orthorhombic Zr<sub>3</sub>Zn<sub>2</sub>Al<sub>3</sub> (Cmcm) | r2SCAN | DOS at the Fermi level: 0.38 per eV per atom
hexagonal YScH<sub>2</sub>Br<sub>4</sub> (P-6m2) | r2SCAN+rVV10 | electron effective mass in the ab plane: 4.2 m_e | electron effective mass along c: 18 m_e
orthorhombic NaV<sub>6</sub>O<sub>11</sub> (Cmc2<sub>1</sub>) | r2SCAN+U | E<sub>f</sub>: -2.47 eV/atom
orthorhombic AlVF<sub>5</sub> (Immm) | r2SCAN+U | 44 component of the elastic stiffness tensor in Voigt notation: 7.5 GPa | 55 component of the elastic stiffness tensor in Voigt notation: 24.1 GPa | 66 component of the elastic stiffness tensor in Voigt notation: 63.9 GPa
monoclinic Sr<sub>2</sub>PH (P2<sub>1</sub>/c) | r2SCAN | E<sub>f</sub>: -1.07 eV/atom
YIr2CuB (P4/mmm) | r2SCAN | volume: 14.6 A^3/atom
hexagonal Ti<sub>6</sub>GaSb<sub>2</sub> (P-62m) | r2SCAN | E<sub>f</sub>: -0.53 eV/atom
monoclinic C<sub>12</sub>H<sub>9</sub>FN<sub>2</sub>O (Cc) | r2SCAN | band gap E<sub>g</sub> neglecting spin-orbit coupling (r2SCAN): 3.14 eV
monoclinic CaCuScSe<sub>3</sub> (P2<sub>1</sub>/m) | HSE06 | calculated bandgap energy: 1.23 eV
monoclinic CaBi<sub>2</sub>NiO<sub>6</sub> (P2<sub>1</sub>/c) | HSE06 | calculated minimum vertical gap between the valence and conduction bands: 2.10 eV | calculated energy gap including spin-orbit interaction: 1.93 eV
trigonal BaSrPtAu (P3m1) | r2SCAN | occupation n_5p per Ba atom: 6.0 | occupied Ba 5p band center relative to the Fermi level: -13.93 eV | occupation n_5d per Pt atom: 9.4 | occupied Pt 5d band center relative to the Fermi level: -2.78 eV | occupation n_5d per Au atom: 9.8 | occupied Au 5d band center relative to the Fermi level: -4.76 eV
cubic ZnTa<sub>4</sub>Te<sub>4</sub>Se<sub>4</sub> (F-43m) | r2SCAN+rVV10 | average net Bader charge per Zn atom: 0.51 e | average net Bader charge per Ta atom: 1.44 e | average net Bader charge per Te atom: -0.69 e | average net Bader charge per Se atom: -0.87 e
monoclinic Ba<sub>2</sub>Ru<sub>2</sub>P<sub>2</sub>N (C2/m) | r2SCAN | C<sub>abs</sub>/V of a small sphere in water (400–700 nm): 17 μm²/μm³ | C<sub>abs</sub>/V of a small sphere in water (700–1350 nm): 6.9 μm²/μm³
SnSbBS4 (P21) | HSE06 | calculated bandgap energy: 2.20 eV
hexagonal YRh<sub>6</sub>Sb<sub>4</sub> (P-6m2) | r2SCAN | 450 nm reflectance: 44 % | 550 nm reflectance: 53 % | 633 nm reflectance: 51 % | 650 nm reflectance: 50 %
tetragonal GaAsO<sub>4</sub> (I4<sub>1</sub>md) | r2SCAN | electron effective mass in the ab plane: 0.28 m_e | electron effective mass along c: 0.26 m_e
rhombohedral Mn<sub>3</sub>Cr<sub>3</sub>S<sub>8</sub> (R-3m) | r2SCAN | resistivity × MFP, worst axis: 87.0 ×10⁻¹⁶ Ω m² | spin polarisation of the current: 100 %
C8H7N3S2 (P212121) | r2SCAN + spin-orbit coupling | spin splitting of the valence band: 0.00 meV | spin-orbit-induced spin splitting in the conduction band: 0.00 meV
trigonal CaYPuO<sub>6</sub> (P-31c) | r2SCAN+U | saturation magnetisation μ_0M_s: 0.088 T
hexagonal Mo<sub>2</sub>FeCo<sub>3</sub> (P6<sub>3</sub>/mmc) | r2SCAN | interband ε<sub>2</sub> at 0.5 eV: 99 | interband ε<sub>2</sub> at 0.75 eV: 80 | interband ε<sub>2</sub> at 1 eV: 58 | interband ε<sub>2</sub> at 1.25 eV: 46 | interband ε<sub>2</sub> at 1.5 eV: 39 | interband ε<sub>2</sub> at 2 eV: 32
orthorhombic K<sub>3</sub>InAs<sub>2</sub> (Ibam) | r2SCAN+rVV10 | centroid of the occupied As 4s PDOS (E<sub>VBM</sub> = 0): -9.34 eV | occupation n_4p per As atom: 4.3 | centroid of the occupied As 4p PDOS (E<sub>VBM</sub> = 0): -1.04 eV
rhombohedral ordered CuTe<sub>0.5</sub>S<sub>0.5</sub> (R3m) | r2SCAN | unscreened free-carrier plasma energy ħω_p: 5.03 eV | lowest unscreened intraband plasma energy over electric-field directions: 4.36 eV | ħω of the lowest plasmon: 3.10 eV | optical transparency window width ΔE above the plasmon: 0.00 eV | −ε<sub>1</sub>/ε<sub>2</sub> at 633 nm: 2.2 | solar absorptance α<sub>s</sub> (opaque): 32 %
Hf2Mo3Si4 (P21/c) | r2SCAN | unscreened free-carrier plasma energy ħω_p: 2.81 eV | lowest unscreened intraband plasma energy over electric-field directions: 2.56 eV | ħω of the lowest plasmon: 20.62 eV | solar absorptance α<sub>s</sub> (opaque): 44 % | visible light transmittance of a 10 nm film: 25 % | hyperbolic window width: 0.00 eV
CaScF5 (C2/c) | r2SCAN | Pugh's ratio B/G: 2.37 | P-wave velocity V<sub>P</sub>: 6.47 km s⁻¹ | S-wave velocity V<sub>S</sub>: 3.36 km s⁻¹ | average elastic wave velocity v<sub>m</sub>: 3.76 km s⁻¹ | T<sub>D</sub>: 450 K | amorphous limit of the lattice thermal conductivity: 1.2 W/m·K